First-principles data

| Compound | System | Method | Remark | Interatomic potential energy U(r) at r = 2 Å [eV] |
|---|---|---|---|---|
| an isolated pair of neutral S and Sn atoms | lowest electronic state found, relative to the separate atoms | scalar-relativistic MP2 | not checked against measurements | -4.477 |